Crystal; Symmetry; Functional; Electron effective mass [electron masses]
ordered CuIn0.5Ga0.5O2; P-3m1; r²SCAN; 0.49
RbLiHgF6; P312; r²SCAN; 9.40
Mg3AsN; R-3c; r²SCAN; 0.33
TaOBr3; C2/m; r2SCAN+rVV10; 4.60
C13H11N3O5; P21; r2SCAN+rVV10; 38.00
C10H6AgNO2; P-1; r2SCAN+rVV10; 4.00
NaTl(BH4)2; R-3m; r²SCAN; 0.73
BiRuS; P21/c; r²SCAN; 0.52
Cs2AmBr6; P-3m1; r2SCAN+rVV10; 3.20
Ac4CuO7; C2/m; r²SCAN; 1.20
CaGeF6; R-3; r²SCAN; 0.69
BaCuCmSe3; Cmcm; r2SCAN+rVV10; 0.61